First-principles data

## monoclinic hafnium dioxide [P21/c, #14], P_{O} center, O site surrounded by 4 Hf atoms averaging 2.20 Å away, m_tot(q = +4) = 1 μB, m_tot(q = +3) = 0 μB
HSE06 hybrid DFT results
remark: it has rearranged away from the named sites; one charge is never the lowest (negative U); the host also self-traps holes; such energies were too low in their lab check
vertical emission energy for recombination of a valence band hole with the defect in charge state +3: 0.77 eV
E_abs for hole photoemission to the valence band from q = +4 (vertical): 2.68 eV

## beta-silicon nitride [P63/m, #176], Zn_{Si} center, M_tot = 2 μ_B at q = 0, M_tot = 1 μ_B at q = -1
DD-r2SCAN results
remark: such values missed their lab check
vertical emission energy for radiative electron capture at charge state 0: 4.85 eV
E_abs for hole photoemission to the valence band from q = 0 (vertical): 2.10 eV

## diamond cubic silicon [Fd-3m, #227], Ta_{i} center, M_tot = 3 μ_B at q = +2, M_tot = 2 μ_B at q = +1
r2SCAN meta-GGA results
remark: the spin is unsure; such energies were too low in their lab check
vertical emission energy for radiative electron capture at charge state +2: 0.67 eV
E_abs for hole photoemission to the valence band from q = +2 (vertical): 0.10 eV

## 4H-silicon carbide [P63mc, #186], Ag_{Si} center, Si_h site, net magnetic moment 1 μB at q = -2 and 0 μB at q = -3, not the lowest-energy form but a metastable one at q = -3
HSE06 hybrid DFT results
remark: such energies were too low in their lab check
vertical emission energy for radiative electron capture at charge state -2: 0.35 eV
vertical electron photoionization energy of the defect in charge state -3: 0.88 eV
vertical emission energy for recombination of a valence band hole with the defect in charge state -3: 2.26 eV
E_abs for hole photoemission to the valence band from q = -2 (vertical): 2.79 eV

## beta-gallia, Li_{Ga} center, 4-coordinate Ga site, mean Ga–O bond length 1.84 Å, spin-only moments 3 μB (charge +1) and 2 μB (charge 0), charge 0 in a higher-lying local minimum
HSE06 hybrid DFT results
remark: the spin is unsure; such energies were too low in their lab check
vertical emission energy for radiative electron capture at charge state +1: 2.07 eV

## α-quartz silicon dioxide [P3221, #154], Os_{Si} center, total magnetic moment 3 μB for q = -1 and 2 μB for q = -2, metastable configuration at q = -1
HSE06 hybrid DFT results
remark: such energies were too low in their lab check
vertical emission energy for radiative electron capture at charge state -1: 0.98 eV
vertical electron photoionization energy of the defect in charge state -2: 3.62 eV
vertical emission energy for recombination of a valence band hole with the defect in charge state -2: 4.21 eV
E_abs for hole photoemission to the valence band from q = -1 (vertical): 6.85 eV